Computed values

| Compound | Space group | Functional | Remark | Result |
|---|---|---|---|---|
| Bi(0001) on TiO2-ended BaTiO3(001) (cubic perovskite structure) | - | r2SCAN+rVV10 with HSE06 band edges | - | electron barrier 0.367 eV |
| AlF3(01-12) on top of cubic C(100) | - | r2SCAN+rVV10 with HSE06 band edges | - | valence offset (film less substrate) -6.19 eV; conduction offset (film less substrate) -0.753 eV |
| film of Nb(110) on CaTiSiO5(100) | - | r2SCAN+rVV10 with HSE06 band edges | this method failed a lab check: a barrier's change between two metals on one substrate | electron barrier 0.387 eV; hole barrier 4.35 eV |
| In0.1875Al0.6875Ga0.125N/In0.0625Al0.625Ga0.3125N heterojunction, coherently strained to (10−10)-oriented GaN | - | HSE06 + SOC | this method failed a lab check: barrier for holes | hole barrier from the first layer into the second -0.00396 eV |
| AlF3(11-20) on top of SrF2(110), fit 2 | - | r2SCAN+rVV10 with HSE06 band edges | - | valence offset (film less substrate) -2.95 eV; conduction offset (film less substrate) -1.27 eV |
| hexagonal Co(0001) grown on cubic CdS(110) | - | r2SCAN+rVV10 | - | shortest distance across 2.29 Å; interface dipole 0.850 eV |
| Ni5O6 | #12 | r²SCAN | - | net moment 0.00 μB per atom |
| 1L-ZrS2/1L-PtTeSe | - | r2SCAN+rVV10 with HSE06 band edges | - | electron barrier from the lower sheet into the upper -0.417 eV |
| CaAg(111) grown on Au(111), fit 2 | - | r2SCAN+rVV10 | - | work of separation 2.27 J/m²; shortest distance across 2.73 Å; contact potential -2.11 eV |
| TiW(111) [bcc (111)] grown on Si(111) | - | r2SCAN+rVV10 | this method failed a lab check: work of separation | work of separation 4.60 J/m² |
| PtSn(10-10) grown on HfGe2(021) | - | r2SCAN+rVV10 | - | work of separation 1.41 J/m²; shortest distance across 2.62 Å; contact potential -0.212 eV |
| Mo2C(010) grown on Ta2C(0001) | - | r2SCAN+rVV10 | - | work of separation 5.31 J/m²; shortest distance across 2.16 Å; contact potential -0.590 eV |
| film of Fe3C(110) on KYS2(10-14) | - | r2SCAN+rVV10 with HSE06 band edges | this method failed a lab check: a barrier's change between two metals on one substrate | electron barrier 0.995 eV; hole barrier 2.26 eV |
| Im-3m Ta(110) on P63mc AlN(10-10) | - | r2SCAN+rVV10 with HSE06 band edges | this method failed a lab check: a barrier's change between two metals on one substrate | electron barrier 2.56 eV; hole barrier 3.08 eV |
| BaMg5Sn2 (1 1 0) | #71 | r²SCAN | - | work function 2.65 eV |
| TaN(10-10) (P-62m) grown on InGaZnO4(11-20) | - | r2SCAN+rVV10 | - | shortest distance across 1.97 Å; interface dipole 0.772 eV |
| HoAs(100) grown on As2S3(010) | - | r2SCAN+rVV10 | this method failed a lab check: work of separation | work of separation 0.490 J/m² |
| C2/c CaGa4O7(20-1) on Pnma BaCl2(001) | - | r2SCAN+rVV10 | - | work of separation 0.664 J/m²; shortest distance across 2.34 Å; interface dipole 1.29 eV |
| P6/mmm YCu5(0001) on F-43m CdS(111)A | - | r2SCAN+rVV10 with HSE06 band edges | this method failed a lab check: a barrier's change between two metals on one substrate | electron barrier 0.390 eV; hole barrier 1.72 eV |
| film of Cu(100) on Cu3NbSe4(100) | - | r2SCAN+rVV10 with HSE06 band edges | this method failed a lab check: a barrier's change between two metals on one substrate | electron barrier 0.531 eV; hole barrier 1.62 eV |
| t-ZrO2(100) grown on SnO(001) | - | r2SCAN+rVV10 | - | work of separation 0.433 J/m²; shortest distance across 3.24 Å; interface dipole 0.0669 eV |
| HfSi(210) grown on 4H SiC(11-20) | - | r2SCAN+rVV10 | - | shortest distance across 1.96 Å; interface dipole -0.314 eV |
| Fm-3m TiC(100) on I-42d CuPN2(101) | - | r2SCAN+rVV10 | - | shortest distance across 1.43 Å; interface dipole -0.345 eV |
| Pnma SrZnO2(001) on P63mc ZnO(11-20), fit 3 | - | r2SCAN+rVV10 | - | work of separation 1.51 J/m²; shortest distance across 1.99 Å; interface dipole -1.11 eV |